Simulation summary

Q: What does r2SCAN+rVV10 give for BaCaCuAl (space group R3m, No. 160)?
A: The shortest Cu–Al bond length is 2.51 angstrom, the shortest Ca–Cu bond length is 3.11 angstrom and the shortest Ba–Al bond length is 3.45 angstrom.

Task: estimate the DFT (r2SCAN) result for GaTaO₄ (space group Cmmm, No. 65).
Answer: shortest Ga–O bond length 1.97 angstrom and shortest Ta–O bond length 1.97 angstrom

Task: estimate the DFT (r2SCAN) result for α-Mg₂SiO₄.
Answer: shortest Si–O bond length 1.62 angstrom and shortest Mg–O bond length 2.05 angstrom

Q: What does r2SCAN+rVV10 give for Ag₂SnTe₃ (space group Imm2, No. 44)?
A: The shortest Ag–Te bond length is 2.74 angstrom and the shortest Sn–Te bond length is 2.74 angstrom.

Q: What does r2SCAN+U give for La3MoO6 (space group R-3)?
A: The shortest Mo–O bond length is 2.15 angstrom and the shortest La–O bond length is 2.37 angstrom.

Task: estimate the DFT (r2SCAN) result for MgTi4N5 (space group Immm).
Answer: shortest Ti–N bond length 2.10 angstrom and shortest Mg–N bond length 2.11 angstrom

Q: What does r2SCAN+rVV10 give for Y₂BiGaS₆ (space group P2₁/m, No. 11)?
A: The shortest Ga–S bond length is 2.22 angstrom, the shortest Bi–S bond length is 2.65 angstrom and the shortest Y–S bond length is 2.65 angstrom.

Task: estimate the r2SCAN+rVV10 result for Ba(SH)2 (space group P-3m1).
Answer: shortest H–S bond length 1.34 angstrom and shortest Ba–S bond length 3.18 angstrom